We ran r2SCAN+D4 on a two-dimensional structure of Sb₂SeTe₂ in R3m (1 ML) (remark: doubtful: it includes the strain energy of another functional's geometry) and found that its formation energy from the elements is -0.1 eV atom⁻¹.

When BSbO₄ in I4̄ is calculated with PBEsol, the formation energy from the elements is -1.7 eV atom⁻¹.